When triclinic CuTeF6 (No. 2) is calculated with r2SCAN (remark: has imaginary modes), the wavenumber of the most imaginary phonon mode is -319 cm^-1, the max. phonon frequency is 548 cm^-1 and the ω_LO,max at Γ is 530 cm^-1.